Calculated properties

According to r2SCAN ΔSCF on HSE06 geometries, an O atom (bonded to 3 Al at 1.73 to 2.00 Å; 2.4 Å from the defect's centre; 2.1 Å into the amorphous Al2O3 from the interface) at Zn on Al's site (charge -1; 0.2 Å into the amorphous InGaZn4O7 from the interface) in a stack of a-Al2O3 on a-InGaZn4O7 (remark: atoms' shifts narrowly missed their lab check; one small model of the interface) has an O 1s binding energy shift with respect to the same atom without the defect of -0.73 eV.
According to r2SCAN ΔSCF, an O atom (of a hydroxyl; neighbours Zn at 2.00 Å (which has 4 O), Ga at 2.14 Å (5 O), In at 2.46 Å (6 O); H at 0.970 Å; 0.97 Å from the defect) at interstitial H (charge -1; as a hydroxyl; nearest metals Zn at 2.7 Å, Ga at 2.7 Å, Ga at 2.9 Å, In at 2.9 Å and Ga at 3.2 Å) in amorphous In-Ga-Zn oxide (In:Ga:Zn = 1:3:2) (remark: a learned potential made the glass; metals trap two of the electrons, and in HSE06 such forms are almost never as stable as charge +1; without the cell's charged background, about 0.2 eV higher per unit of positive charge) has a ΔBE(O 1s) relative to the O mean in the defect-free film of 0.92 eV.